Calculated properties

compound	space group	theory	bulk modulus [GPa]
monoclinic ordered Sc3Sn0.5Ge0.5S2	C2/m	PET-OMat-S (machine-learned potential)	85